First-principles data

gaseous (CH2SiH2)2, name: 1,3-disilacyclobutane; G0W0@ωB97X-D3(BJ)//ωB97X-D3(BJ) (remark: not checked against measurements); electron binding energy of occupied level 11, numbered downward from the highest with degenerate levels taken together 21.3 eV; electron binding energy of occupied level 12, numbered downward from the highest with degenerate levels taken together 23.0 eV